Compound; Case; Method; Remark; Specific resistance of the spin-up channel [fΩ m²]; Specific resistance of the spin-down channel [fΩ m²]
symmetric Σ7 (321)[-111] tilt grain boundary in NiAl (CsCl structure) decorated with Mn on Ni sites; 3.26 solute atoms per nm²; LDA + Landauer transport; "the same calculation in r2SCAN missed its lab check on pure metals' clean boundaries; the functionals differ widely on the added resistance; what a magnetic solute adds depends strongly on the functional; may not be converged"; 1.33; 2.04
Co impurity in a Σ7 [-111](321) symmetric tilt boundary of FCC Cu; substituting for Cu, 1.05 solute atoms per nm²; PBEsol + Landauer transport; "the same calculation in r2SCAN missed its lab check on pure metals' clean boundaries; the solute hardly binds there; the solute's site lies off the boundary plane; the functionals differ widely on the added resistance; what a magnetic solute adds depends strongly on the functional; may not be converged"; 0.339; 0.724
Co on the Si sublattice at the (101) twin in C54 TiSi2; 1.24 solute atoms per nm², with a the shortest axis and c the longest; r2SCAN + Landauer transport; "this method missed its lab check on pure metals' clean boundaries; what a magnetic solute adds depends strongly on the functional; the functionals differ on the solute's moment; may not be converged"; 2.28; 2.53
Ti substituting for Al at the Σ11 (113)[1-10] symmetric tilt grain boundary in L12 Al3Sc; 0.9 solute atoms per nm²; PBEsol + Landauer transport; "the same calculation in r2SCAN missed its lab check on pure metals' clean boundaries; the functionals differ widely on the added resistance; what a magnetic solute adds depends strongly on the functional; the functionals differ on the solute's moment; may not be converged"; 3.21; 3.58